First-principles data

- AsIn$_3$Se$_4$Zn in R3m, No. 160: r²SCAN+rVV10 V/N 29.1 Å³ per atom
- TiVO2 in Pbcm: r²SCAN+U V/N 10.1 Å³ per atom
- KMo$_6$S$_8$ in R$\bar{3}$, No. 148: DFT-r2SCAN V/N 19.7 Å³ per atom
- ScZr$_2$ in P6$_3$/mmc, No. 194: DFT-r2SCAN V/N 23.9 Å³ per atom